DFT results

- C₈H₁₀CdClN₅O₂S₂ (#4): r2SCAN+rVV10 calculated direct gap E_g^dir 2.55 eV
- Cs₂CuMnSe₄ (#70): r2SCAN+rVV10 spontaneous magnetization 0.094 T, spin polarization at the Fermi level 100 %
- KPuVBr₆ (#163): r2SCAN+U+rVV10 Pu-site μ_spin magnitude (incl. SOC) 4.65 Bohr magnetons, V-site μ_spin magnitude (incl. SOC) 2.59 Bohr magnetons, net spin moment μ_S from a spin-orbit calculation 7.86 μB per formula unit
- ScHfNi₂Al₄ (#38): r²SCAN plasma frequency 3.36 eV, v_F,rms 5.23 ×10⁵ m/s, ρλ 24.7 ×10⁻¹⁶ Ω m², min. plasma freq. 1.73 eV, plasma frequency along the direction where it is highest 4.03 eV, product of resistivity and electron mean free path along the most favourable axis 17.3 ×10⁻¹⁶ Ω m²
- LiBa₂AlSi₂ (#72): r²SCAN V_zz(Si) -1.44 ×10²¹ V/m², quadrupole asymmetry parameter for silicon 0.65
- Hf₂Nb₂Rh (#139): r²SCAN hyperbolic spectral bandwidth Δ(ħω) 0.00 eV, average interband contribution to Im(ε) in the 800–2500 nm range 50
- HfZrPdCu (#38): r²SCAN D(E_F) with spin-orbit interaction 0.71 per eV per atom
- Sr₂Ni₃CuSb₄ (#115): r²SCAN shear modulus μ 31.4 GPa, E-modulus 83.4 GPa, Poisson's ratio 0.33, density 7.13 g/cc, B 80.3 GPa, Ranganathan–Ostoja-Starzewski anisotropy index 0.03
- ZrTiMo (#74): r²SCAN 450 nm reflectance 61 %, 550 nm reflectance 63 %, 633 nm reflectance 59 %, 650 nm reflectance 59 %
- KCuCrCl₆ (#5): r2SCAN+U+rVV10 net magnetic moment μ 0.00 μB/atom
- Mg6AgIn5 (Cmmm): r²SCAN heat of formation -0.13 eV atom⁻¹
- Sc3Ir2Sn3 (P-62m): r²SCAN density of electronic states at ε_F 0.36 per eV per atom